1. tetragonal RhCu4 (I4/m): r²SCAN elongation ratio of the Wulff shape 1.01, flatness of the minimum-surface-energy crystal shape 1, average surface energy of the equilibrium crystal shape 1.748 J/m2, E_f of a 5 nm nanoparticle 0.192 eV/atom, ECS sphericity 0.93
2. Zr2Ni2Pd (P4/mbm): r²SCAN elongation ratio of the Wulff shape 1, flatness of the minimum-surface-energy crystal shape 1.07, average surface energy of the equilibrium crystal shape 1.91 J/m2, E_f of a 5 nm nanoparticle -0.326 eV/atom, ECS sphericity 0.96
3. rhombohedral SrNi4O8 (R-3m): r²SCAN elongation ratio of the Wulff shape 1, flatness of the minimum-surface-energy crystal shape 1.16, average surface energy of the equilibrium crystal shape 0.871 J/m2, E_f of a 5 nm nanoparticle -1.287 eV/atom
4. tetragonal ZrPt8 (I4/mmm): r²SCAN elongation ratio of the Wulff shape 1.09, flatness of the minimum-surface-energy crystal shape 1, proportion of the equilibrium particle surface occupied by the dominant facet type 54 %, average surface energy of the equilibrium crystal shape 1.89 J/m2, E_f of a 5 nm nanoparticle -0.307 eV/atom, ECS sphericity 0.94
5. monoclinic Y4C7 (P2_1/c): r²SCAN elongation ratio of the Wulff shape 1.68, flatness of the minimum-surface-energy crystal shape 1.13, proportion of the equilibrium particle surface occupied by the dominant facet type 32 %, average surface energy of the equilibrium crystal shape 1.24 J/m2, E_f of a 5 nm nanoparticle -0.293 eV/atom, ECS sphericity 0.87
6. cubic PaGe3 (Pm-3m): r2SCAN+rVV10 elongation ratio of the Wulff shape 1, flatness of the minimum-surface-energy crystal shape 1, proportion of the equilibrium particle surface occupied by the dominant facet type 58 %, average surface energy of the equilibrium crystal shape 1.376 J/m2, E_f of a 5 nm nanoparticle -0.231 eV/atom, ECS sphericity 0.94
7. Fe5Si2B (I4/mcm): r²SCAN elongation ratio of the Wulff shape 1, flatness of the minimum-surface-energy crystal shape 1.2, average surface energy of the equilibrium crystal shape 2.035 J/m2, E_f of a 5 nm nanoparticle -0.056 eV/atom, ECS sphericity 0.96
8. tetragonal Nb4CuSi (P4/mcc): r2SCAN+rVV10 elongation ratio of the Wulff shape 1, flatness of the minimum-surface-energy crystal shape 1.028, proportion of the equilibrium particle surface occupied by the dominant facet type 40 %, average surface energy of the equilibrium crystal shape 2.71 J/m2, E_f of a 5 nm nanoparticle 0.046 eV/atom, ECS sphericity 0.98
9. ScGeTe4 (Cmc21): r2SCAN+rVV10 elongation ratio of the Wulff shape 1.67, flatness of the minimum-surface-energy crystal shape 1.489, proportion of the equilibrium particle surface occupied by the dominant facet type 34 %, average surface energy of the equilibrium crystal shape 0.30 J/m2, E_f of a 5 nm nanoparticle -0.493 eV/atom, ECS sphericity 0.86
10. tetragonal SrAu2Se2 (I4_1/amd): r²SCAN (remark: with most of the surface rearranged) elongation ratio of the Wulff shape 1, flatness of the minimum-surface-energy crystal shape 1.07, proportion of the equilibrium particle surface occupied by the dominant facet type 40 %, average surface energy of the equilibrium crystal shape 0.38 J/m2, E_f of a 5 nm nanoparticle -0.883 eV/atom, ECS sphericity 0.93
11. Al3Se2S2 (C2/m): r2SCAN+rVV10 (remark: with most of the surface rearranged) elongation ratio of the Wulff shape 1.28, flatness of the minimum-surface-energy crystal shape 1.19, proportion of the equilibrium particle surface occupied by the dominant facet type 38 %, average surface energy of the equilibrium crystal shape 0.289 J/m2, E_f of a 5 nm nanoparticle -0.874 eV/atom, ECS sphericity 0.88
12. cubic Mg6ZrS8 (Fm-3m): r²SCAN elongation ratio of the Wulff shape 1, flatness of the minimum-surface-energy crystal shape 1, average surface energy of the equilibrium crystal shape 0.509 J/m2, E_f of a 5 nm nanoparticle -1.598 eV/atom
13. hexagonal SrSnO3 (P6_3/mmc): r²SCAN elongation ratio of the Wulff shape 1.77, flatness of the minimum-surface-energy crystal shape 1, proportion of the equilibrium particle surface occupied by the dominant facet type 59 %, average surface energy of the equilibrium crystal shape 0.721 J/m2, E_f of a 5 nm nanoparticle -2.202 eV/atom, ECS sphericity 0.89
14. trigonal Zr6O (P-31m): r²SCAN elongation ratio of the Wulff shape 1, flatness of the minimum-surface-energy crystal shape 1.02, proportion of the equilibrium particle surface occupied by the dominant facet type 30.4 %, average surface energy of the equilibrium crystal shape 1.79 J/m2, E_f of a 5 nm nanoparticle -0.572 eV/atom, ECS sphericity 0.96
15. trigonal Zr2O (P312): r²SCAN elongation ratio of the Wulff shape 1, flatness of the minimum-surface-energy crystal shape 1.06, proportion of the equilibrium particle surface occupied by the dominant facet type 39.8 %, average surface energy of the equilibrium crystal shape 1.76 J/m2, E_f of a 5 nm nanoparticle -1.733 eV/atom, ECS sphericity 0.94
16. orthorhombic K2S5 (P2_12_12_1): r2SCAN+rVV10 elongation ratio of the Wulff shape 1.04, flatness of the minimum-surface-energy crystal shape 1.025, proportion of the equilibrium particle surface occupied by the dominant facet type 27 %, average surface energy of the equilibrium crystal shape 0.26 J/m2, E_f of a 5 nm nanoparticle -0.669 eV/atom, ECS sphericity 0.91
17. FeSi-type MnSi: r²SCAN elongation ratio of the Wulff shape 1, flatness of the minimum-surface-energy crystal shape 1, proportion of the equilibrium particle surface occupied by the dominant facet type 51 %, average surface energy of the equilibrium crystal shape 1.871 J/m2, E_f of a 5 nm nanoparticle -0.160 eV/atom, ECS sphericity 0.96
18. monoclinic Cs2SiSe4 (C2/m): r2SCAN+rVV10 elongation ratio of the Wulff shape 1.34, flatness of the minimum-surface-energy crystal shape 1.1, proportion of the equilibrium particle surface occupied by the dominant facet type 32 %, average surface energy of the equilibrium crystal shape 0.23 J/m2, E_f of a 5 nm nanoparticle -0.980 eV/atom, ECS sphericity 0.891
19. LiZn3Ga (Cmcm): r2SCAN+rVV10 elongation ratio of the Wulff shape 1.1, flatness of the minimum-surface-energy crystal shape 1.284, proportion of the equilibrium particle surface occupied by the dominant facet type 30 %, average surface energy of the equilibrium crystal shape 0.97 J/m2, E_f of a 5 nm nanoparticle 0.000 eV/atom, ECS sphericity 0.93
20. GdFeO3-type YVO3: r2SCAN+rVV10 elongation ratio of the Wulff shape 1.02, flatness of the minimum-surface-energy crystal shape 1.05, average surface energy of the equilibrium crystal shape 1.77 J/m2, E_f of a 5 nm nanoparticle -3.208 eV/atom, ECS sphericity 0.938
21. Mg8Pd (I4/mmm): r2SCAN+rVV10 elongation ratio of the Wulff shape 1.22, flatness of the minimum-surface-energy crystal shape 1, proportion of the equilibrium particle surface occupied by the dominant facet type 48 %, average surface energy of the equilibrium crystal shape 0.81 J/m2, E_f of a 5 nm nanoparticle -0.004 eV/atom, ECS sphericity 0.94
22. Y2AgGa3 (P3m1): r²SCAN elongation ratio of the Wulff shape 1, flatness of the minimum-surface-energy crystal shape 1.151, proportion of the equilibrium particle surface occupied by the dominant facet type 29 %, average surface energy of the equilibrium crystal shape 1.24 J/m2, E_f of a 5 nm nanoparticle -0.444 eV/atom, ECS sphericity 0.95
23. B2 YIr: r²SCAN elongation ratio of the Wulff shape 1, flatness of the minimum-surface-energy crystal shape 1, average surface energy of the equilibrium crystal shape 1.60 J/m2, E_f of a 5 nm nanoparticle -0.613 eV/atom, ECS sphericity 0.96
24. tetragonal Fe5Ni2 (I4/mmm): r²SCAN elongation ratio of the Wulff shape 1, flatness of the minimum-surface-energy crystal shape 1.05, average surface energy of the equilibrium crystal shape 2.428 J/m2, E_f of a 5 nm nanoparticle 0.189 eV/atom, ECS sphericity 0.97
25. orthorhombic RuB2: r²SCAN elongation ratio of the Wulff shape 1.13, flatness of the minimum-surface-energy crystal shape 1.21, proportion of the equilibrium particle surface occupied by the dominant facet type 39.6 %, average surface energy of the equilibrium crystal shape 2.62 J/m2, E_f of a 5 nm nanoparticle -0.122 eV/atom, ECS sphericity 0.93
26. monoclinic Hg2InBi5 (Cm): r2SCAN+rVV10 elongation ratio of the Wulff shape 1.02, flatness of the minimum-surface-energy crystal shape 1.017, proportion of the equilibrium particle surface occupied by the dominant facet type 24 %, average surface energy of the equilibrium crystal shape 0.43 J/m2, E_f of a 5 nm nanoparticle 0.197 eV/atom, ECS sphericity 0.96
27. tetragonal DyRu2P2 (I4/mmm): r²SCAN elongation ratio of the Wulff shape 1, flatness of the minimum-surface-energy crystal shape 1.49, proportion of the equilibrium particle surface occupied by the dominant facet type 30 %, average surface energy of the equilibrium crystal shape 1.61 J/m2, E_f of a 5 nm nanoparticle -0.948 eV/atom, ECS sphericity 0.93
28. Ti3WC4 (I4/mmm): r²SCAN elongation ratio of the Wulff shape 1.01, flatness of the minimum-surface-energy crystal shape 1, average surface energy of the equilibrium crystal shape 1.618 J/m2, E_f of a 5 nm nanoparticle -0.639 eV/atom, ECS sphericity 0.81
29. tetragonal YVO4 (I4_1/amd): r2SCAN+U elongation ratio of the Wulff shape 1.72, flatness of the minimum-surface-energy crystal shape 1, proportion of the equilibrium particle surface occupied by the dominant facet type 65 %, average surface energy of the equilibrium crystal shape 0.79 J/m2, E_f of a 5 nm nanoparticle -3.129 eV/atom, ECS sphericity 0.84
30. cubic FeNi7 (Fm-3m): r²SCAN elongation ratio of the Wulff shape 1, flatness of the minimum-surface-energy crystal shape 1, average surface energy of the equilibrium crystal shape 2.313 J/m2, E_f of a 5 nm nanoparticle 0.147 eV/atom, ECS sphericity 0.94
31. tetragonal Zn4MnIn2Te8 (I-4m2): r2SCAN+rVV10 elongation ratio of the Wulff shape 1.02, flatness of the minimum-surface-energy crystal shape 1, proportion of the equilibrium particle surface occupied by the dominant facet type 65 %, average surface energy of the equilibrium crystal shape 0.39 J/m2, E_f of a 5 nm nanoparticle -0.391 eV/atom, ECS sphericity 0.90
32. hexagonal perovskite Ba5Nb4O15: r²SCAN elongation ratio of the Wulff shape 1, flatness of the minimum-surface-energy crystal shape 1.29, average surface energy of the equilibrium crystal shape 0.858 J/m2, E_f of a 5 nm nanoparticle -3.112 eV/atom, ECS sphericity 0.94